DFT results

* Al<sub>2</sub>O<sub>3</sub>-on-GaN heterostructure with (0001) substrate orientation, O atom (bonded to 3 Al at 1.77 to 1.84 Å; 1.1 Å into the amorphous Al2O3 from the interface at the N face (000-1) of GaN) in a stack: DFT-HSE06 (remark: one small model of the interface; the glass has partly ordered) IAO partial charge on O in the ground state -0.88 e
* 3C-SiC [F-43m], interstitial W, with the pure elements as reservoirs: DFT-HSE06 (remark: a lower state may be missing; a hybrid suits this metal reservoir poorly; not checked against measurements) energy of defect formation with the Fermi level at the gap centre 10.00 eV, ground-state defect charge for E<sub>F</sub> − E<sub>V</sub> = E<sub>g</sub>/2 1 e, ΔE<sub>f</sub>(q = +4) with the Fermi energy at the VBM 6.87 eV, ΔE<sub>f</sub>(q = +3) with the Fermi energy at the VBM 7.17 eV, ΔE<sub>f</sub>(q = +2) with the Fermi energy at the VBM 7.83 eV, ΔE<sub>f</sub>(q = +1) with the Fermi energy at the VBM 8.89 eV
* Si(001)-(2×1):H with non-rebonded SB steps, reaction BCl3(g) + H* → BCl2* + HCl(g) (exchange with a surface group; the two bonds swap partners) at a surface Si atom at a step's edge, 4.73 nm² cell: transition-state theory on ωB97M-V//r2SCAN+rVV10 (remark: not checked against measurements) log₁₀ of the first-order rate constant for reaction from the adsorbed state, in s⁻¹, at 800 °C 1.8, log₁₀ of the first-order rate constant for reaction from the adsorbed state, in s⁻¹, at 1000 °C 3.4
* adsorbate-free W (110) facet, Cl atom (in Cl3W; bonded to W) of reacted WCl5 (split into Cl3W (on W) and 2 × Cl (on W)), coverage 0.88 per nm²: RPBE ΔSCF on r2SCAN+rVV10 geometries (remark: its lab check passed, but had no case like this; other products may be lower) E<sub>B</sub>(Cl 2p3/2) (E<sub>F</sub> = 0, calibrated to one experimental line) 197.92 eV
* AlH3(NMe3) adsorbed on Ir(111), with a quarter layer of O in fcc hollows (2×2), coverage 0.98 per nm², intact: r2SCAN+rVV10 (remark: at best metastable, as a reacted form is lower in r2SCAN+rVV10) min. d(H–Ir), adsorbate H to surface Ir 2.02 Å, largest adsorption-induced change in C-H bond length 0.048 Å, largest adsorption-induced change in Al-N bond length 0.035 Å, largest adsorption-induced change in C-N bond length -0.025 Å
* the gas-phase reaction BMe2(SiH3) → BMe2 + SiH3: PBE0-D3(BJ) d<sub>reactant</sub>(B-Si), leaving ligand 2.031 Å, total Wiberg-Mayer bond order to the dissociating ligand 0.98, compliance-based force constant of the bond that breaks 195 N/m, Bader charge of the leaving ligand in the reactant 0.48 e, vertical bond dissociation energy, electronic energy only 359 kJ/mol
* solid Ru(C14H16) (C14H16 has SMILES CC(CCc1ccc[cH-]1)c1ccc[cH-]1), molecular crystal, space group P21/c, 4 formula units per primitive cell, hypothetical packing copied from the Fe analogue: rev-vdW-DF2 average ruthenium–carbon bond length 2.176 Å, shortest intermolecular C···H distance 2.56 Å, shortest nonbonded H...H distance between molecules 2.20 Å, shortest nonbonded C...C distance between molecules 3.59 Å, shortest intermolecular Ru···C distance 4.03 Å
* H loss from Ta(NH<sub>3</sub>)F<sub>4</sub>* to give Ta(NH<sub>2</sub>)F<sub>4</sub>* and H* on the N-terminated (10-11) facet of epsilon-TaN: harmonic transition-state theory on r2SCAN+rVV10//rev-vdW-DF2 (remark: the same calculation in rev-vdW-DF2 missed its lab check on barriers) log10 k<sub>f</sub>(200 °C) in s⁻¹ 0.6, log10 k<sub>f</sub>(300 °C) in s⁻¹ 2.6, log10 k<sub>f</sub>(400 °C) in s⁻¹ 4.0, log₁₀(k_−1/s⁻¹), reverse step, per site with θ = 1 for each reacting adsorbate, T = 300 °C -7.3